Task: estimate the r²SCAN result for orthorhombic InO2H (#58).
Answer: K0 176 GPa

Q: What does r²SCAN give for rhombohedral Ir2(SO4)3 (#148)?
A: The K0 is 79 GPa.

Q: What does r²SCAN give for CrMnAlB2 (Amm2)?
A: The K0 is 175 GPa.

Task: estimate the r²SCAN result for hexagonal La3NiAl3Ge2 (#189).
Answer: K0 74 GPa

Task: estimate the r²SCAN result for hexagonal Hf4InGeC2 (#187).
Answer: K0 150 GPa

Q: What does r²SCAN give for tetragonal ThMn2Ge2 (#139)?
A: The K0 is 98 GPa.

Task: estimate the r2SCAN+U result for cubic La8CuMn7O24 (#221).
Answer: K0 189 GPa

Q: What does r²SCAN give for tetragonal RhPd2Cu5 (#139)?
A: The K0 is 178 GPa.

Task: estimate the r²SCAN result for tetragonal CaV2Al4 (#139).
Answer: K0 89 GPa

Task: estimate the r²SCAN result for orthorhombic Y3ZrP4 (#65).
Answer: K0 103 GPa

Q: What does r2SCAN+rVV10 give for monoclinic Ti2NbTe6 (#12)?
A: The K0 is 30 GPa.

Q: What does r²SCAN give for trigonal LaTiTeO6 (#149)?
A: The K0 is 135 GPa.